Relaxed structures from a DFT study of N on Si's site near the interface of SiO2 on the polar faces of 4H-SiC

They can include metastable forms and reference structures, such as a clean host or a free molecule. Learned potentials proposed many of the starting structures, and made any amorphous part.

A periodic cell (C91H8NO63Si119, charge +3), relaxed in r2SCAN:
282
Lattice="11.0972 0 0 -0.4268 11.089 0 -0.8096 0.6209 25.9901" pbc="T T T"
O 9.67 5.664 0.341
C 4.162 4.674 0.496
C 4.966 1.669 0.619
C 6.269 7.019 0.559
C 3.212 7.623 0.59
C 8.148 8.932 0.583
C 10.838 0.039 0.738
C 7.99 1.039 0.71
C 1.94 2.352 0.743
C 7.142 3.951 0.704
C 1.108 5.242 0.747
C 0.154 8.218 0.731
C 5.287 9.864 0.739
C 2.318 10.545 0.724
C 10.09 2.981 0.794
C 7.504 7.679 1.021
Si 3.678 2.916 1.224
Si 2.851 5.849 1.172
Si 6.992 10.359 1.233
Si 6.633 2.205 1.314
Si 8.853 4.263 1.308
Si 5.855 5.198 1.254
Si -0.136 6.505 1.338
Si 4.87 8.157 1.295
Si 1.904 8.802 1.305
Si 9.946 9.413 1.345
Si 4.027 11.078 1.336
Si 1.47 0.63 1.359
Si 0.685 3.528 1.402
Si 9.668 1.309 1.492
N 8.117 7.065 2.01
C 3.659 2.904 3.145
C 2.802 5.838 3.111
C 7.056 10.31 3.149
C 1.488 0.652 3.236
C 6.632 2.166 3.196
C 8.802 4.373 3.18
C 5.8 5.142 3.157
C -0.217 6.532 3.195
C 4.912 8.076 3.172
C 1.919 8.79 3.189
C 9.999 9.477 3.226
C 4.053 11.042 3.212
C 9.634 1.362 3.317
C 0.666 3.584 3.262
C 7.915 7.318 3.349
Si 6.189 0.44 3.836
Si 3.207 1.179 3.844
Si 5.346 3.396 3.82
Si 2.384 4.119 3.821
Si 4.493 6.347 3.812
Si 1.532 7.055 3.811
Si 3.623 9.311 3.839
Si 0.241 1.875 3.92
Si 8.34 2.619 3.854
Si 10.497 4.817 3.878
Si 7.487 5.521 3.9
Si 9.684 7.782 3.94
Si 6.589 8.603 3.856
Si 0.639 10.013 3.857
Si 8.745 10.732 3.89
C 6.196 0.416 5.726
C 3.206 1.169 5.741
C 8.329 2.634 5.736
C 5.341 3.383 5.718
C 2.373 4.12 5.723
C 10.472 4.841 5.749
C 4.486 6.342 5.709
C 1.51 7.061 5.709
C 6.613 8.563 5.732
C 3.629 9.297 5.731
C 0.641 10.021 5.748
C 0.226 1.887 5.784
C 7.476 5.575 5.757
C 9.627 7.793 5.785
C 8.745 10.742 5.763
Si 1.506 0.661 6.397
Si 9.604 1.389 6.378
Si 6.612 2.138 6.362
Si 3.639 2.887 6.379
Si 0.67 3.618 6.378
Si 8.766 4.346 6.381
Si 5.747 5.104 6.365
Si 2.788 5.838 6.37
Si -0.18 6.559 6.382
Si 7.89 7.322 6.373
Si 4.902 8.065 6.371
Si 1.927 8.79 6.372
Si 10.038 9.534 6.404
Si 7.036 10.28 6.397
Si 4.059 11.023 6.377
C 9.594 1.389 8.248
C 6.603 2.126 8.243
C 8.755 4.352 8.246
C 5.746 5.111 8.238
C -0.189 6.574 8.246
C 7.881 7.33 8.235
C 1.499 0.665 8.281
C 3.635 2.883 8.274
C 0.665 3.624 8.252
C 2.779 5.841 8.266
C 4.904 8.063 8.258
C 1.925 8.791 8.261
C 10.03 9.533 8.278
C 7.031 10.28 8.28
C 4.054 11.018 8.271
Si 7.011 3.853 8.838
Si 9.184 6.11 8.833
Si 7.892 0.917 8.918
Si 4.903 1.648 8.937
Si 1.932 2.395 8.924
Si 10.061 3.101 8.857
Si 4.051 4.605 8.919
Si 1.077 5.34 8.917
Si 6.18 6.83 8.894
Si 3.206 7.563 8.917
Si 0.219 8.297 8.903
Si 8.313 9.047 8.909
Si 5.325 9.783 8.924
Si 2.351 10.518 8.911
Si -0.644 11.265 8.91
C 10.065 3.093 10.716
C 6.994 3.848 10.686
C 9.173 6.121 10.677
C 7.889 0.924 10.824
C 1.92 2.409 10.827
C 4.049 4.609 10.823
C 1.065 5.342 10.821
C 6.176 6.831 10.786
C 3.204 7.568 10.819
C 0.204 8.295 10.789
C 8.304 9.046 10.798
C 5.319 9.785 10.825
C 2.339 10.523 10.797
C -0.657 11.276 10.797
C 4.892 1.65 10.864
Si 8.736 4.361 11.114
Si 1.481 0.678 11.419
Si 5.778 5.097 11.403
Si -0.249 6.563 11.412
Si 7.888 7.304 11.404
Si 1.904 8.802 11.429
Si 10.02 9.546 11.408
Si 9.593 1.427 11.469
Si 6.614 2.167 11.465
Si 3.61 2.903 11.515
Si 0.614 3.624 11.471
Si 2.773 5.846 11.469
Si 4.908 8.064 11.479
Si 7.025 10.284 11.456
Si 4.028 11.001 11.491
C 8.753 4.33 12.836
C 1.483 0.676 13.271
C 5.826 5.079 13.278
C -0.278 6.533 13.308
C 7.909 7.268 13.295
C 1.883 8.795 13.297
C 10.021 9.556 13.271
C 7.024 10.281 13.341
C 9.59 1.449 13.434
C 6.626 2.177 13.392
C 0.574 3.624 13.413
C 2.792 5.858 13.368
C 4.926 8.055 13.415
C 4.021 10.979 13.407
C 3.59 2.919 13.473
Si 7.642 5.439 13.823
Si 8.358 2.881 13.905
Si 10.201 4.795 13.874
Si 4.557 6.301 13.947
Si 1.425 7.076 13.916
Si 9.6 7.818 13.873
Si 0.618 10.047 13.903
Si 6.164 0.433 13.99
Si 3.163 1.147 13.99
Si 0.228 1.875 14.01
Si 5.351 3.416 13.988
Si 6.665 8.53 13.989
Si 8.732 10.779 13.952
Si 2.247 4.199 14.067
Si 3.554 9.218 14.055
C 8.722 4.411 15.165
H 1.26 7.152 15.361
O 9.54 7.954 15.499
O 0.659 10.214 15.542
O 6.021 0.459 15.597
O 2.942 1.019 15.616
O 5.513 3.633 15.612
O 4.789 6.162 15.569
O 6.992 8.57 15.614
O 8.739 10.525 15.578
O 0.422 1.665 15.662
O 1.97 4.486 15.672
O 3.306 8.941 15.661
Si 1.51 0.544 16.247
Si 8.49 9.017 16.161
H 8.7 4.455 16.251
Si 5.17 4.914 16.551
H 10.375 1.787 17.114
Si 2.373 5.133 17.12
O 2.427 6.747 17.1
Si 3.044 8.25 17.13
Si 6.173 0.788 17.166
O 7.403 1.826 17.309
O 3.853 4.555 17.417
O 6.25 5.295 17.68
O 8.753 8.972 17.727
O 4.835 1.506 17.759
O 4.502 8.205 17.804
O 1.158 11.499 17.849
O 6.033 10.441 17.877
O 9.969 1.544 17.956
O 2.027 9.1 18.064
O 1.461 4.595 18.343
Si 8.563 2.18 18.38
O 8.698 3.796 18.547
Si 5.547 9.092 18.643
O 8.932 6.495 18.721
Si 8.357 7.995 18.952
O 6.746 8.083 19.031
Si 1.417 10.31 18.952
Si 4.514 2.259 19.169
Si 5.854 5.067 19.28
O 2.96 2.667 19.362
O 5.466 3.511 19.449
Si 8.671 5.098 19.513
Si 1.816 3.748 19.693
H 4.794 5.961 19.74
O 0.035 9.977 19.721
O 8.101 1.46 19.759
O 4.833 9.572 20.001
O 0.471 3.012 20.23
O 7.197 5.267 20.164
O 2.458 10.676 20.155
O 4.93 1.181 20.294
O 8.98 8.589 20.31
Si 4.003 10.783 20.644
O 9.751 4.885 20.699
O 2.278 4.757 20.921
Si 10.018 9.691 20.852
Si 8.605 1.175 21.253
Si -0.584 3.596 21.322
O 9.197 11.006 21.318
O 9.432 2.485 21.75
O 0.724 6.653 21.959
O 7.29 0.927 22.192
O -0.411 9.038 22.193
O 4.403 10.702 22.218
Si 1.502 5.257 22.256
O 0.32 4.162 22.581
Si 0.004 7.695 22.945
Si 5.547 11.532 23.003
O 2.474 5.556 23.539
O 9.76 7.032 23.708
O 5.234 1.583 23.856
O 1.085 7.982 24.125
O 4.095 3.729 24.19
O 3.93 8.202 24.156
O 6.774 8.175 24.165
O 6.07 10.576 24.205
O 9.803 2.054 24.308
O 8.754 4.548 24.263
O 5.084 6.01 24.28
O 2.419 10.143 24.313
O 8.673 10.402 24.315
O -0.003 11.216 24.312
O 2.611 1.61 24.364
Si 3.67 5.204 24.572
Si 4.069 2.234 24.721
Si 5.332 7.56 24.653
Si 2.453 8.586 24.72
Si 7.275 9.668 24.689
Si 9.618 5.833 24.765
Si 1.502 11.33 24.866
Si 9.637 11.628 24.854
Si 8.824 3.099 25.059
O 7.477 2.12 25.315
O 0.037 5.567 25.313
H 1.033 3.006 25.639
H 6.313 4.53 25.6
H -0.644 8.853 25.627
H 4.444 10.499 25.637

A periodic cell (C91H8NO63Si119, charge +3), relaxed in r2SCAN:
282
Lattice="11.0972 0 0 -0.4268 11.089 0 -0.8096 0.6209 25.9901" pbc="T T T"
N 5.904 7.364 0.142
O 9.648 5.661 0.378
C 4.215 4.691 0.518
C 3.16 7.656 0.536
C 4.956 1.682 0.636
C 8.006 0.993 0.734
C 1.958 2.369 0.746
C 7.163 3.845 0.714
C 1.118 5.245 0.723
C 0.142 8.232 0.74
C 2.314 10.562 0.725
C 10.853 0.05 0.764
C 10.11 2.959 0.786
C 8.19 8.824 0.845
C 5.278 9.95 0.772
Si 2.87 5.869 1.145
C 6.748 6.77 1.06
Si 3.69 2.933 1.241
Si 4.796 8.248 1.193
Si 6.638 2.145 1.329
Si 8.867 4.219 1.294
Si -0.113 6.51 1.327
Si 1.88 8.819 1.287
Si 7.013 10.32 1.295
Si 1.475 0.649 1.366
Si 0.695 3.534 1.393
Si 5.93 5.07 1.357
Si 9.958 9.437 1.391
Si 4.008 11.119 1.358
Si 9.677 1.302 1.507
C 7.703 7.6 1.655
C 2.796 5.848 3.09
C 7.943 7.368 3.119
C 4.92 8.067 3.101
C 1.495 0.672 3.243
C 6.629 2.155 3.21
C 3.658 2.906 3.16
C 8.797 4.392 3.153
C 5.783 5.087 3.213
C -0.222 6.55 3.174
C 1.921 8.802 3.176
C 7.056 10.322 3.187
C 4.047 11.052 3.228
C 9.634 1.383 3.328
C 0.665 3.599 3.254
C 10.036 9.527 3.252
Si 2.383 4.131 3.813
Si 7.489 5.616 3.8
Si 4.489 6.346 3.781
Si 1.525 7.07 3.792
Si 6.595 8.599 3.811
Si 3.628 9.306 3.816
Si 6.185 0.441 3.854
Si 3.203 1.188 3.856
Si 0.243 1.891 3.92
Si 8.333 2.639 3.851
Si 5.34 3.374 3.851
Si 10.491 4.837 3.856
Si 9.631 7.82 3.852
Si 0.652 10.033 3.863
Si 8.753 10.753 3.902
C 6.193 0.422 5.737
C 8.325 2.648 5.732
C 5.34 3.379 5.735
C 2.373 4.129 5.717
C 10.471 4.852 5.729
C 7.485 5.611 5.691
C 4.483 6.351 5.686
C 1.507 7.071 5.693
C 9.612 7.805 5.728
C 6.612 8.564 5.699
C 3.634 9.299 5.716
C 3.206 1.178 5.75
C 0.228 1.898 5.785
C 0.649 10.032 5.752
C 8.748 10.757 5.77
Si 8.759 4.371 6.347
Si 5.762 5.119 6.33
Si -0.192 6.577 6.347
Si 7.895 7.331 6.34
Si 1.506 0.67 6.399
Si 9.604 1.404 6.374
Si 6.615 2.142 6.367
Si 3.637 2.895 6.384
Si 0.667 3.631 6.368
Si 2.787 5.849 6.354
Si 4.905 8.066 6.35
Si 1.931 8.795 6.361
Si 10.038 9.533 6.384
Si 7.038 10.281 6.384
Si 4.058 11.025 6.375
C 9.592 1.399 8.245
C 6.603 2.13 8.245
C 0.663 3.635 8.245
C 8.75 4.365 8.223
C 5.75 5.12 8.215
C -0.192 6.586 8.221
C 7.882 7.339 8.213
C 4.906 8.069 8.243
C 1.497 0.674 8.283
C 3.632 2.891 8.276
C 2.78 5.85 8.254
C 1.928 8.798 8.254
C 10.03 9.538 8.265
C 7.03 10.281 8.271
C 4.052 11.022 8.27
Si 10.057 3.112 8.845
Si 7.012 3.862 8.825
Si 9.184 6.119 8.814
Si 7.893 0.919 8.912
Si 4.901 1.652 8.934
Si 1.929 2.404 8.923
Si 4.055 4.614 8.906
Si 1.075 5.351 8.901
Si 6.184 6.835 8.877
Si 3.209 7.568 8.906
Si 0.22 8.303 8.89
Si 8.316 9.049 8.897
Si 5.326 9.785 8.916
Si 2.35 10.523 8.909
Si -0.645 11.269 8.903
C 10.062 3.099 10.708
C 6.993 3.854 10.676
C 9.173 6.126 10.661
C 7.888 0.926 10.819
C 1.918 2.415 10.825
C 4.049 4.615 10.814
C 1.064 5.348 10.809
C 6.176 6.835 10.773
C 3.204 7.572 10.811
C 0.204 8.3 10.779
C 8.304 9.05 10.789
C 5.318 9.788 10.819
C 2.337 10.527 10.795
C -0.659 11.28 10.792
C 4.89 1.654 10.861
Si 8.733 4.369 11.105
Si 1.478 0.684 11.419
Si 5.777 5.103 11.395
Si -0.251 6.569 11.401
Si 7.887 7.308 11.393
Si 1.902 8.806 11.425
Si 10.019 9.55 11.402
Si 9.592 1.433 11.466
Si 6.612 2.172 11.459
Si 3.608 2.909 11.511
Si 0.611 3.631 11.467
Si 2.772 5.851 11.462
Si 4.907 8.067 11.472
Si 7.024 10.288 11.452
Si 4.026 11.004 11.49
C 8.753 4.333 12.828
C 1.481 0.678 13.271
C 5.826 5.08 13.271
C -0.279 6.534 13.297
C 7.909 7.269 13.283
C 1.882 8.796 13.294
C 10.022 9.559 13.266
C 7.022 10.283 13.337
C 9.59 1.451 13.433
C 6.626 2.179 13.386
C 0.572 3.625 13.412
C 2.79 5.858 13.364
C 4.925 8.054 13.41
C 4.02 10.979 13.407
C 3.588 2.921 13.47
Si 7.64 5.442 13.816
Si 8.356 2.884 13.9
Si 10.198 4.799 13.869
Si 4.557 6.3 13.945
Si 1.423 7.077 13.912
Si 9.599 7.82 13.862
Si 0.618 10.049 13.904
Si 6.162 0.436 13.992
Si 3.161 1.149 13.992
Si 0.226 1.876 14.02
Si 5.35 3.417 13.984
Si 6.664 8.53 13.98
Si 8.73 10.779 13.951
Si 2.244 4.201 14.069
Si 3.553 9.216 14.057
C 8.719 4.415 15.159
H 1.255 7.149 15.356
O 9.54 7.949 15.486
O 0.664 10.213 15.544
O 6.015 0.472 15.599
O 2.943 1.022 15.617
O 5.515 3.627 15.607
O 4.792 6.156 15.566
O 6.992 8.562 15.604
O 8.737 10.518 15.575
O 0.42 1.658 15.672
O 1.967 4.482 15.675
O 3.309 8.932 15.662
H 8.696 4.457 16.245
Si 8.488 9.007 16.153
Si 1.515 0.54 16.258
Si 5.17 4.907 16.55
Si 2.373 5.123 17.128
O 2.422 6.738 17.097
Si 3.042 8.24 17.134
Si 6.167 0.761 17.178
H 10.362 1.748 17.198
O 7.389 1.804 17.341
O 3.854 4.546 17.414
O 6.252 5.279 17.681
O 8.756 8.943 17.715
O 4.827 1.445 17.807
O 4.498 8.186 17.812
O 6.049 10.402 17.851
O 1.176 11.489 17.86
O 9.941 1.481 18.024
O 2.032 9.091 18.069
Si 8.536 2.139 18.433
O 1.474 4.586 18.361
O 8.693 3.756 18.579
Si 5.557 9.069 18.639
O 8.935 6.462 18.722
Si 8.36 7.965 18.939
O 6.749 8.047 19.015
Si 1.44 10.302 18.973
Si 4.517 2.226 19.207
Si 5.854 5.041 19.279
O 2.967 2.656 19.386
O 5.48 3.48 19.439
Si 8.669 5.072 19.528
Si 1.819 3.736 19.714
H 4.786 5.925 19.739
O 0.053 9.975 19.735
O 8.047 1.426 19.81
O 4.872 9.571 20.002
O 0.468 2.998 20.233
O 7.191 5.252 20.169
O 2.493 10.642 20.178
O 8.982 8.577 20.285
O 4.924 1.175 20.362
O 9.747 4.866 20.716
Si 4.039 10.756 20.688
Si 10.015 9.675 20.843
O 2.27 4.734 20.954
Si 8.591 1.14 21.295
Si -0.592 3.568 21.331
O 9.198 10.984 21.325
O 9.42 2.462 21.751
O 0.704 6.609 21.996
O -0.44 9.001 22.18
O 7.322 0.865 22.291
Si 1.487 5.215 22.294
O 4.48 10.626 22.254
O 0.306 4.115 22.599
Si -0.054 7.66 22.945
Si 5.589 11.441 23.11
O 2.446 5.486 23.592
O 9.696 7.002 23.698
O 5.22 1.489 23.92
O 3.784 8.159 23.905
O 0.997 7.991 24.133
O 4.158 3.709 24.206
O 5.067 6.018 24.24
O 6.745 8.107 24.172
O 9.752 1.989 24.3
O 8.725 4.518 24.281
O 2.388 10.161 24.29
O 6.092 10.505 24.348
O -0.033 11.196 24.329
O 2.592 1.629 24.372
Si 5.199 7.605 24.469
O 8.637 10.303 24.49
Si 3.692 5.179 24.586
Si 2.393 8.591 24.645
Si 4.068 2.215 24.74
Si 9.573 5.819 24.772
Si 7.245 9.525 24.895
Si 1.479 11.344 24.867
Si 9.602 11.578 24.893
Si 8.81 3.059 25.063
O 7.464 2.084 25.343
O 0.003 5.571 25.299
H 1.054 3.018 25.642
H 6.284 4.465 25.612
H -0.669 8.886 25.637
H 4.468 10.599 25.671

A periodic cell (C91H8NO63Si119, charge +3), relaxed in r2SCAN:
282
Lattice="11.0972 0 0 -0.4268 11.089 0 -0.8096 0.6209 25.9901" pbc="T T T"
C 4.066 4.558 0.448
O 9.652 5.682 0.351
C 4.95 1.625 0.629
C 6.033 6.788 0.566
C 3.19 7.602 0.596
C 7.992 1.015 0.732
C 1.908 2.331 0.745
C 7.087 3.891 0.677
C 1.086 5.234 0.734
C 2.327 10.529 0.736
C 10.865 0.076 0.769
C 10.064 2.99 0.782
C 0.166 8.243 0.756
C 5.323 9.822 0.77
C 8.255 8.928 0.88
Si 2.831 5.818 1.15
Si 3.638 2.86 1.217
Si 5.716 5.045 1.228
N 7.272 6.732 1.212
Si 6.618 2.168 1.317
Si 8.801 4.276 1.268
Si -0.12 6.519 1.329
Si 4.863 8.105 1.288
Si 1.914 8.793 1.318
Si 7.021 10.346 1.316
Si 4.043 11.04 1.348
Si 1.481 0.629 1.374
Si 0.66 3.525 1.394
Si 10.019 9.485 1.415
Si 9.666 1.329 1.504
C 7.896 7.742 1.726
C 3.653 2.906 3.142
C 8.785 4.427 3.132
C 5.758 5.13 3.128
C 2.795 5.843 3.096
C 6.624 2.184 3.199
C -0.219 6.571 3.183
C 7.998 7.487 3.198
C 4.937 8.08 3.175
C 1.938 8.806 3.202
C 7.057 10.363 3.204
C 4.063 11.048 3.225
C 1.507 0.679 3.25
C 9.634 1.408 3.326
C 0.656 3.608 3.254
C 10.065 9.56 3.272
Si 7.477 5.666 3.733
Si 3.218 1.194 3.849
Si 8.328 2.672 3.839
Si 5.341 3.414 3.817
Si 2.379 4.131 3.81
Si 10.482 4.855 3.849
Si 4.488 6.353 3.792
Si 1.534 7.072 3.801
Si 3.643 9.317 3.843
Si 6.189 0.472 3.857
Si 0.247 1.903 3.92
Si 9.687 7.864 3.903
Si 6.609 8.65 3.852
Si 0.678 10.051 3.883
Si 8.762 10.782 3.911
C 6.199 0.444 5.741
C 3.216 1.19 5.747
C 8.328 2.669 5.724
C 5.344 3.406 5.714
C 2.375 4.138 5.715
C 10.472 4.869 5.726
C 7.481 5.637 5.658
C 4.486 6.362 5.695
C 1.516 7.08 5.703
C 6.623 8.59 5.726
C 3.641 9.316 5.735
C 0.233 1.911 5.786
C 9.635 7.828 5.761
C 0.662 10.048 5.768
C 8.756 10.775 5.779
Si 8.753 4.395 6.333
Si 5.77 5.137 6.322
Si 7.902 7.347 6.34
Si 1.517 0.687 6.403
Si 9.607 1.425 6.374
Si 6.617 2.167 6.359
Si 3.646 2.91 6.375
Si 0.668 3.645 6.365
Si 2.794 5.857 6.359
Si -0.179 6.587 6.36
Si 4.913 8.08 6.36
Si 1.94 8.807 6.373
Si 10.051 9.556 6.401
Si 7.045 10.306 6.396
Si 4.066 11.043 6.381
C 9.598 1.416 8.247
C 6.608 2.148 8.242
C 0.668 3.649 8.245
C 8.753 4.383 8.217
C 5.759 5.134 8.212
C -0.184 6.597 8.231
C 7.89 7.351 8.215
C 1.505 0.689 8.286
C 3.641 2.904 8.271
C 2.786 5.861 8.258
C 4.913 8.082 8.251
C 1.934 8.809 8.263
C 10.039 9.556 8.278
C 7.037 10.3 8.28
C 4.059 11.036 8.275
Si 10.06 3.13 8.842
Si 7.019 3.878 8.824
Si 9.189 6.132 8.816
Si 7.898 0.937 8.915
Si 4.909 1.667 8.934
Si 1.937 2.418 8.921
Si 4.064 4.626 8.904
Si 1.083 5.362 8.905
Si 6.192 6.848 8.878
Si 3.217 7.58 8.912
Si 0.227 8.316 8.897
Si 8.323 9.063 8.9
Si 5.333 9.799 8.922
Si 2.357 10.536 8.912
Si -0.639 11.287 8.909
C 10.067 3.112 10.709
C 7 3.865 10.676
C 9.179 6.137 10.665
C 7.895 0.939 10.823
C 1.925 2.427 10.825
C 4.058 4.626 10.813
C 1.072 5.358 10.812
C 6.184 6.846 10.775
C 3.212 7.583 10.816
C 0.211 8.311 10.785
C 8.311 9.062 10.793
C 5.325 9.799 10.824
C 2.343 10.538 10.799
C -0.653 11.294 10.798
C 4.897 1.665 10.862
Si 8.738 4.381 11.107
Si 1.484 0.696 11.421
Si 5.784 5.113 11.396
Si -0.244 6.578 11.404
Si 7.894 7.319 11.395
Si 1.909 8.817 11.429
Si 10.025 9.562 11.406
Si 9.598 1.445 11.47
Si 6.618 2.183 11.461
Si 3.615 2.92 11.51
Si 0.616 3.641 11.467
Si 2.779 5.861 11.463
Si 4.914 8.077 11.476
Si 7.031 10.299 11.456
Si 4.032 11.015 11.492
C 8.762 4.337 12.831
C 1.489 0.687 13.273
C 5.835 5.086 13.273
C -0.271 6.541 13.301
C 7.917 7.276 13.285
C 1.89 8.804 13.297
C 10.029 9.567 13.271
C 7.03 10.29 13.342
C 9.596 1.459 13.44
C 6.633 2.186 13.389
C 0.579 3.632 13.409
C 2.798 5.866 13.362
C 4.933 8.06 13.413
C 4.026 10.986 13.408
C 3.596 2.929 13.468
Si 7.647 5.45 13.819
Si 8.363 2.891 13.905
Si 10.207 4.806 13.871
Si 4.563 6.307 13.947
Si 1.43 7.084 13.913
Si 9.607 7.827 13.866
Si 0.625 10.057 13.905
Si 6.168 0.442 13.993
Si 3.168 1.157 13.994
Si 0.233 1.884 14.022
Si 5.357 3.424 13.985
Si 6.672 8.537 13.985
Si 8.737 10.786 13.959
Si 2.252 4.207 14.061
Si 3.561 9.222 14.06
C 8.726 4.423 15.161
H 1.263 7.156 15.358
O 9.549 7.954 15.49
O 0.672 10.219 15.545
O 6.013 0.466 15.599
O 2.948 1.031 15.62
O 5.517 3.631 15.61
O 4.793 6.158 15.568
O 7 8.564 15.609
O 8.743 10.52 15.584
O 0.427 1.665 15.674
O 1.97 4.487 15.662
O 3.319 8.93 15.665
H 8.702 4.466 16.247
Si 8.496 9.008 16.162
Si 1.521 0.546 16.261
Si 5.167 4.908 16.553
Si 2.369 5.12 17.118
O 2.422 6.735 17.102
Si 3.052 8.234 17.136
Si 6.168 0.747 17.178
H 10.358 1.75 17.177
O 7.386 1.794 17.337
O 3.849 4.544 17.411
O 6.245 5.278 17.688
O 8.763 8.935 17.726
O 4.828 1.422 17.814
O 4.508 8.172 17.814
O 6.059 10.387 17.844
O 1.178 11.486 17.862
O 9.941 1.474 18.002
O 2.043 9.09 18.068
O 1.451 4.559 18.325
Si 8.536 2.121 18.425
O 8.68 3.738 18.577
Si 5.564 9.06 18.64
O 8.926 6.445 18.719
O 6.76 8.049 19.036
Si 8.37 7.953 18.951
Si 1.443 10.296 18.971
Si 4.507 2.212 19.206
Si 5.841 5.032 19.285
O 2.95 2.631 19.358
O 5.461 3.472 19.436
Si 8.655 5.055 19.524
Si 1.796 3.707 19.676
H 4.776 5.918 19.747
O 0.056 9.963 19.732
O 8.059 1.389 19.797
O 4.868 9.573 19.992
O 0.446 2.969 20.201
O 7.181 5.236 20.172
O 2.488 10.634 20.182
O 9.013 8.541 20.301
O 4.91 1.173 20.375
O 9.733 4.84 20.709
Si 4.033 10.748 20.69
O 2.247 4.717 20.9
Si 10.038 9.651 20.857
Si 8.592 1.104 21.287
Si -0.605 3.537 21.309
O 9.202 10.951 21.334
O 9.414 2.43 21.744
O 0.693 6.593 21.963
Si 1.468 5.193 22.24
O -0.388 9 22.195
O 7.318 0.828 22.277
O 4.471 10.597 22.254
O 0.301 4.088 22.568
Si -0.001 7.651 22.952
Si 5.599 11.389 23.107
O 2.437 5.453 23.522
O 9.739 7.018 23.709
O 5.243 1.418 23.955
O 4.117 3.626 24.149
O 1.094 7.921 24.123
O 5.033 5.912 24.182
O 3.929 8.151 24.18
O 9.758 1.995 24.306
O 8.733 4.527 24.265
O 2.401 10.101 24.315
O 6.129 10.43 24.315
O -0.024 11.177 24.337
O 2.598 1.563 24.362
O 6.788 8.032 24.398
Si 3.641 5.09 24.53
O 8.669 10.297 24.498
Si 4.068 2.151 24.735
Si 5.288 7.419 24.681
Si 2.446 8.546 24.731
Si 9.584 5.824 24.77
Si 7.295 9.523 24.934
Si 1.488 11.289 24.877
Si 9.62 11.587 24.9
Si 8.805 3.071 25.058
O 7.463 2.086 25.333
O 0.007 5.551 25.307
H 1.012 2.978 25.641
H 6.247 4.438 25.575
H -0.639 8.911 25.652
H 4.503 10.481 25.669
